Computed values

Q: What does HSE give for V_O defect in amorphous In-Al oxide, In/Al = 2/1 (Fermi level at the conduction band minimum, against ½O2) (remark: a learned potential made the glass; not checked against measurements; some of its traps are shallow in r2SCAN, and may ionise in a larger cell)?
A: The standard deviation of the formation energy over sites, charge state 0 is 0.54 eV.

Task: estimate the r²SCAN+rVV10 with HSE06 band edges result for Au on As's site in monoclinic As2Se3 in P21/c (on the 4e site with 3 Se neighbours at a mean 2.43 Å).
Answer: lowest stable charge state q -2 e